Computed values

| Formula | Symmetry | Theory | Remark | Energy of mixing from Rh and Ag in the Fm-3m structure [meV/atom] |
|---|---|---|---|---|
| Ag1 Rh3 | Pm-3m | GGA-PBE | doubtful: it includes the strain energy of another functional's geometry | 287.7 |